formula; symmetry; method; polarization contrast ratio of the wire grid at a wavelength of 365 nm [dB]; wire grid polariser transmission at 365 nm [%]
orthorhombic Sr2AuSi3; Fddd; Meep, on r2SCAN; 30.5; 65